{"formula": "Ge2W", "sg": "I4/mmm", "case": "(101)-oriented surface, 9.2 Å thin film", "xc": "HSEsol", "remark": "doubtful: it includes the strain energy of another functional's geometry", "surface energy [J/m²]": 1.94}